We ran ωB97M-V/SMD//B3LYP-D4 on the aqueous cleavage of the Si-Si bond of Si(SiH3)F2-SiH3 (a cluster model of silicon) by F⁻ (4 further explicit waters, etchant at 1 mol/L, associative path) (remark: this method missed its lab check; the change with temperature is unreliable) and found that its Gibbs energy barrier at 80 °C (largest rise from the reactants or any minimum reached first) is 62.1 kJ/mol and its log10 of the Eyring rate per bond in s⁻¹ (80 °C, 1 mol/L of etchant) is 3.7.

When a surface Mo atom (bonded to H and 10 Mo; level with the adsorbate-free surface's top heavy atom; one of 4 alike) beside reacted SiH3(NEt2) (split into C4H11NSi (on Mo) and 2 × H (on Mo)) on bare Mo(110) (coverage 0.89 per nm²) is calculated with r²SCAN ΔSCF on r²SCAN+rVV10 geometries (remark: its lab check passed, but had no case like this; other products may be lower), the core-level Mo 3d5/2 binding energy (from the Fermi level, calibrated to one measured line) is 227.70 eV, the core-level Mo 3d5/2 binding-energy shift (relative to the substrate's own line) is -0.19 eV, the initial-state part of the Mo 3d5/2 shift (relative to the substrate's own line) is -0.04 eV and the final-state (screening) part of the Mo 3d5/2 shift (relative to the substrate's own line) is -0.15 eV.

We ran PBEsol ΔSCF on r²SCAN+rVV10 geometries on a C atom (in C2H5; bonded to 2 H and C, and to Ag of the surface) of the adsorbed product of the step ZnEt2 → ZnEt* + Et* on bare Ag(111) (coverage 0.87 per nm²) (remark: not checked against measurements; the product may have lower forms) and found that its core-level C 1s binding-energy shift (relative to C bonded to 3 H and C in gaseous ZnEt2, after adding the adsorbate-free surface's work function) is -2.94 eV.

We ran r²SCAN+rVV10 on an otherwise bare Y2O3(111) slab in the bixbyite structure carrying 4.6 adsorbed HBr per nm² (surface area of 1.94 nm² per cell) (remark: a rebuilt layer, which a real surface needn't reach; from a provisional projection) and found that its mean H-O ICOHP (added H bonded to 1 O) is -9.15 eV and its mean H-O bond order ICOBI (added H bonded to 1 O) is 0.77.

When O interstitial near the amorphous Al2O3/amorphous InGa3Zn2O8 interface (at a depth of 3.6 Å in amorphous Al2O3 from interface 1, bonded to 1 Al + 1 O for q = +1 and to 4 Al for q = -2) is calculated with TASK (remark: one site in one model; the same calculation in HSE06 missed its lab check), the transition level above valence band of amorphous InGa3Zn2O8 (0/-2) is 1.19 eV.

We ran r²SCAN-D4//ωB97X-D3(BJ) on the reactant complex of the gas-phase ligand exchange RuHF4 + BH3 → RuH2F3 + BH2F (quartet) (remark: not checked against measurements) and found that its enthalpy at 298 K relative to the separated reactants is -12.0 kJ/mol.

When a F substitutional on O complexed with a Si substitutional on La in hexagonal La2O3 (charge +2, on the O site with 6 La at 2.73 Å, atom: F with 5 La at 2.55 to 2.87 Å and 6 O at 2.94 to 3.23 Å, part of the defect) is calculated with PBEsol ΔSCF on r²SCAN geometries (remark: such values missed their lab check, which had only other elements), the core-level F 1s binding-energy shift (relative to F on O's site at charge +1) is -0.22 eV.

We ran r²SCAN+rVV10 on AlN:Ca,Hf (16.7 and 16.7 cat%, respectively), layered hexagonal structure with the layers fixed flat (film constrained in plane to the (0001) net of the wurtzite phase, equibiaxial strain +1%, alloy modeled by one Al32Ca8Hf8N48 SQS) and found that its mean Bader charge of Al is 2.50 e, its mean Bader charge of Ca is 1.38 e, its mean Bader charge of Hf is 2.32 e and its mean Bader charge of N is -2.29 e.

When an O atom (bonded to 3 Al at 1.71 to 1.88 Å; 5.2 Å into the amorphous Al2O3 from the interface) in a stack of Al2O3 on GaSb(001) with Ga termination is calculated with r²SCAN ΔSCF on HSE06 geometries (remark: atoms' shifts narrowly missed their lab check; one small model of the interface), the core-level O 1s binding-energy shift (relative to the mean line inside the amorphous Al2O3) is -0.63 eV.

We ran TASK on r²SCAN geometries on Si3Ge in the P-4m2 structure with 2.08% substitution of Si by Ti (7.5×10²⁰ cm⁻³) (ordered alloy, periodic array of neutral dopants, site beside 2 Si and 2 Ge, at the undoped r2SCAN lattice, no spin-orbit coupling) (remark: not checked against measurements) and found that its theoretical band gap of the undoped host is 0.757 eV and its theoretical gap between the doped cell's filled and empty bands (at the sampled k-points) is 0.940 eV.

We ran LAK on r²SCAN geometries on an O atom (bonded to 2 In and 2 Zn; 2.87 Å from the defect) at an O vacancy with two H 4.1 and 4.2 Å away (charge 0; as two H on metals; the missing O was bonded to 4 In; the metals nearest to the vacant site are In at 2.3 Å, In at 2.6 Å, In at 2.6 Å, In at 2.8 Å and Zn at 3.0 Å) in amorphous InZnO_x (In/Zn = 1/2) (remark: such values missed their lab check; a learned potential made the glass; the sign means little, as η is near 1) and found that its quadrupole coupling C_Q of ¹⁷O is -2.51 MHz.

When the removal of one surface atom as SiCl4(g) on initially bare Si(111), with adatoms and rest atoms (2×2), after adsorbing 11.7 Cl per nm² (1.53 nm² cell) is calculated with rev-vdW-DF2//r²SCAN+rVV10 (remark: not checked against measurements; a rebuilt layer, which a real surface needn't reach; an upper bound), the removal energy (at the easiest site found, with any ligands taken from the surface) is 0.56 eV.